DFT results

| Compound | Symmetry | System | Functional | Remark | Result |
|---|---|---|---|---|---|
| In-Ga-Zn oxide (amorphous, 2:1:1 metal atomic ratio) | - | Zn atom (bonded to 4 O; 3.34 Å from the defect) at an O vacancy (charge +2; the missing O was bonded to 1 In, 2 Ga and 1 Zn; nearest metals Ga at 2.1 Å, Ga at 2.2 Å, In at 2.7 Å, Ga at 3.0 Å and Zn at 3.1 Å) | LAK on r2SCAN geometries | such values missed their lab check; a learned potential made the glass; includes a lasting rearrangement of the glass; the sign means little, as η is near 1 | nuclear quadrupole coupling constant C_Q of ⁶⁷Zn -16.3 MHz |
| amorphous SiO2 with 4.1 OH per nm² | - | MoF6 adsorbed on a full inhibitor layer of ethanol (bound by EtOH + OH* → C2H5O* + H2O; 3.4 per nm²), 1.45 nm² cell | transition-state theory on optB88-vdW//r2SCAN+rVV10 | not checked against measurements; one patch of a glass that a learned potential made; the slab has a lower form; with estimated vibrations | lg(k_des/s⁻¹), molecular desorption, T = 250 °C 11.8; lg(k_des/s⁻¹), molecular desorption, T = 400 °C 12.6; lg(k_des/s⁻¹), molecular desorption, T = 550 °C 13.1 |
| wurtzite GaN | #186 | F–H complex (F(N)–H(i)), C1 geometry, q = +1 | HSE06 at r2SCAN's lattice | - | average H–Ga bond length (2 bonds of the defect H, 72-site supercell, single k-point) 1.679 angstrom; average F–Ga bond length (2 bonds of the defect F, 72-site supercell, single k-point) 1.940 angstrom |
| antipolar Pbca ZrO2 (201) slab in vacuum (8 cation layers) | - | hkl in the 10.1 × 5.3 × 5.1 Å cell setting, 3 H2O/75 Å² adsorbed on each face | PBEsol on r2SCAN+rVV10 geometries | not checked against measurements | energy above the monoclinic bulk (space group P21/c), with H2O referenced to the free molecule at 0 K 167.1 meV per cation; E(parent bulk) − E(monoclinic P21/c bulk) 41.0 meV per cation |
| Mo(HF)(NH)* → Mo(NH)* + HF* on the Mo/N-terminated β-Mo2N(001) surface | - | - | rev-vdW-DF2 | - | Mo-F bond length in the transition state (breaking bond) 3.18 angstrom; magnitude of the imaginary vibrational wavenumber at the saddle point, slab kept rigid 90 1/cm; q_ads(TS), net Bader charge -0.46 e; ZPE correction to the forward barrier 0.02 eV |
| OH/NH-covered β-Si3N4(0001), with 6.0 OH nm⁻² and 6.0 NH nm⁻² | - | 3-hexyne adsorbed, supercell area of 1.50 nm² | r2SCAN+rVV10 | the slab has a lower form | change in surface dipole moment per simulation cell upon adsorption (positive when its positive end faces outward) 0.43 e Å; ZPE correction to E_ads 0.03 eV; harmonic-limit adsorption entropy at 250 °C, 1 bar -166 J/(mol K) |
| reaction Ir(acac)(CO)2* + O* → Ir(acac)(CO)* + CO2* on Ir(111) | - | acac: acetylacetonate | harmonic transition-state theory on rev-vdW-DF2 | this method missed its lab check on barriers; the saddle is only one stage's, and another may be higher; DFT didn't follow the whole path | log10 of the site-normalized forward rate constant in s⁻¹ at unit coverages, 200 °C -3.9; log10 of the site-normalized forward rate constant in s⁻¹ at unit coverages, 300 °C -1.2; log10 of the site-normalized forward rate constant in s⁻¹ at unit coverages, 400 °C 0.7; common logarithm of the rate constant of the back reaction in s⁻¹ per site, at 300 °C and unit coverages 2.8 |
| oxygen vacancy (V_O) in low-density amorphous InGaZnO4 (ρ = 4.75 g/cm³) | - | N = 168 atoms, sample 8 | HSE06 + transition-state theory with r2SCAN prefactors | a learned potential made the glass; not checked against measurements; corrected for the glass's own relaxation; a lower path may be missing | log10 D (cm²/s) at 100 °C, q = +2 -23.0; log10 D (cm²/s) at 200 °C, q = +2 -18.5; log10 D (cm²/s) at 300 °C, q = +2 -15.6; log10 D (cm²/s) at 400 °C, q = +2 -13.6 |
| aqueous half-reaction [Cu(H2NSO3)(H2O)5]⁺ + e⁻ ⇌ [Cu(H2NSO3)(H2O)3] + 2 H2O | - | ligand, in any protonation state: sulfamate | ωB97M-V/SMD//B3LYP-D4 with 12 explicit outer waters | the method's mean absolute error on like measurements is 0.19 V | standard electrode potential vs SHE 0.35 V |
| 4H-SiC | #186 | substitutional W impurity at the Si site, 4H polytype, charge 0, spin 1, on the quasi-cubic site of Si, about C3v symmetry, nucleus: Si with 4 C at 1.87 to 1.89 Å, 3.2 Å from the atom with the most spin, mean of 3 alike | HSE06 | - | N↑ − N↓ in the atom's Voronoi cell 0.022 electrons; s-projected spin magnetization within the atom's PAW sphere 0.006 electrons; p-projected spin magnetization within the atom's PAW sphere 0.009 electrons; d-orbital spin population in the atom's PAW sphere 0.001 electrons |
| the gas-phase dissociative ionization e⁻ + Rh(NH2)3 → Rh(NH2)2⁺ + NH2 + 2 e⁻ | - | - | PBE0-D3(BJ)//ωB97X-D3(BJ) | not checked against measurements; a ground state's spin is unsure | minimum energy thermochemically required for the reaction at 0 K 10.48 eV |
| NiCp adsorbed on Al/Ni-terminated NiAl(110) precovered with 3.7 I per nm² | - | A = 1.64 nm² | RPBE//rev-vdW-DF2 | the same calculation in rev-vdW-DF2 missed its lab check on clean surfaces | energy of formation from Ni(s), CH4(g) and H2(g) 6.18 eV |
| isolated neutral Se–Kr atom pair | - | lowest electronic state found, unrestricted calculation | scalar-relativistic Hartree-Fock | unlike r2SCAN's | net unpaired electron count at an internuclear distance of 2.4 Å 2 |
| loss of H⁺ from the neutral complex [Ge(OH)2(H2O)] to give [Ge(OH)3]⁻ in water | - | - | ωB97M-V/C-PCM//B3LYP-D4 with no outer waters and a literature proton hydration energy | the same calculation in ωB97M-V/SMD missed its lab check | acidity constant pK_a at 25 °C 6.6 |
| reaction Rh(EtCp)* → Rh(cyclo[C(CHCH3)CHCHCHCH])* + H* on Rh(111) precovered with 3.0 I per nm² | - | A = 1.01 nm² | harmonic transition-state theory on r2SCAN+rVV10//rev-vdW-DF2 | the same calculation in rev-vdW-DF2 missed its lab check on clean surfaces' barriers; the slab's lower magnetic state isn't used | log10(kf/s⁻¹) at 200 °C 5.3; log10(kf/s⁻¹) at 300 °C 6.5; log10(kf/s⁻¹) at 400 °C 7.5; common logarithm of the rate constant of the back reaction in s⁻¹ per site, at 300 °C and unit coverages 3.5 |
| wet-etch step in which aqueous OH⁻ breaks the Si-N bond of the SiCN cluster model Si(NH2)3-N(CH3)SiH3 | - | 3 extra explicit H2O, [etchant] = 1 M, associative pathway | ωB97M-V/SMD//B3LYP-D4 | this method missed its lab check | Eel(reactant complex) − Eel(separated reactants) -37.1 kJ/mol; ΔE_elec of TS1 (Si-O formation) vs. separated reactants -5.6 kJ/mol; electronic energy of the first intermediate (adduct) relative to the separated reactants -43.2 kJ/mol; TS2 electronic energy (H transfer, vs. free reactants) -32.1 kJ/mol; electronic energy ΔE of intermediate 2 (adduct) referenced to the free reactants -60.9 kJ/mol; TS3 electronic energy (H transfer, vs. free reactants) -18.7 kJ/mol |
| free-standing (0001) film of 4 cation layers cut from layered hexagonal (P63/mmc) AlN | - | bare slab, Miller indices for a 3.3 × 3.3 × 4.1 Å cell | r2SCAN+rVV10 | not checked against measurements | mean QTAIM charge of the cations in cation plane 1 from the surface (top and bottom averaged) 2.41 e; mean QTAIM charge of the cations in cation plane 2 from the surface (top and bottom averaged) 2.45 e |
| Ga vacancy near the interface of Al2O3 on GaN(0001) | - | 6.1 Å into the GaN from interface 1, the Ga face, (0001), of GaN against Al2O3, at a site bonded to 4 N, Fermi level at the VBM of GaN, against α-Ga | r2SCAN | one site in one model; the defect moves or rebonds away from this site; not checked against measurements | ΔEf, charge state +4 7.57 eV; ΔEf, charge state +3 7.11 eV; ΔEf, charge state +2 7.48 eV |
| CHCCHCHCC adsorbed on Mo(111) | - | - | r2SCAN+rVV10//rev-vdW-DF2 | the same calculation in rev-vdW-DF2 missed its lab check | formation energy w.r.t. CH4(g) + H2(g) 5.07 eV |
| gas-phase ligand exchange Pt(acac)2 + AlH(CH3)2 → PtH(acac) + Al(acac)(CH3)2 | - | acac: acetylacetonate | transition-state theory with Eckart tunneling on r2SCAN-D4//ωB97X-D3(BJ) | not checked against measurements; overstated, as the saddle lies below the reactants; the pair may be trapped as a complex | log10 k_HPL at 100 °C (k in cm³/molecule/s) -12.3; log10 k_HPL at 200 °C (k in cm³/molecule/s) -12.8; log10 k_HPL at 300 °C (k in cm³/molecule/s) -13.1; log10 k_HPL at 400 °C (k in cm³/molecule/s) -13.3 |
| Si(OEt)4 adsorbed on Si(100)-(2×1), with one H on each dimer atom | - | adsorbed as the whole molecule, 0.85 per square nanometre | RPBE-D3//r2SCAN+rVV10 | not checked against measurements | adsorbate binding energy Eb (more negative = stronger binding) -0.57 eV |
| a free-standing (101) film of 8 cation layers cut from polar orthorhombic (Pca21) HfO2 | - | polar axis c, at +3% biaxial strain, with 1 × (OH⁻ added on the positive face and H⁺ added on the negative face) per 39 Å² cell | r2SCAN on r2SCAN+rVV10 geometries | not checked against measurements; sensitive to the arrangement of H | ΔE_vac (P+ surface minus P− surface) 1.76 eV |
| fluorinated (10-10) facet of wurtzite-phase ZnO carrying 11.9 F per square nanometre | - | reaction Zn* + F* + SiCl4(g) → ZnCl* + SiFCl3(g) at a top Zn atom (originally bonded to 4 F and 1 O), cell area 1.34 nm² | rev-vdW-DF2//r2SCAN+rVV10 | not checked against measurements; the surface is metastable, as it has a lower form | reaction energy of the ligand's uptake -1.03 eV |
| bare tungsten(110) | - | reaction HfCl4 → HfCl3* + Cl* at a full inhibitor layer of iodoethane (bound by EtI → C2H4* + I* + ½ H2; 2.7 per nm²), less one molecule per cell,, supercell area of 1.48 nm² | r2SCAN+rVV10 | not checked against measurements; a lower path may exist; from a constrained structure, not a true saddle; the inhibitors move aside, over an unknown barrier; the reference layer relaxed to a lower form; the top may be a constrained point on the way into the layer | saddle-point energy relative to the isolated reactants -0.69 eV; shift of the transition-state energy by the inhibitor, inhibited less uninhibited surface, each at its best site 2.33 eV |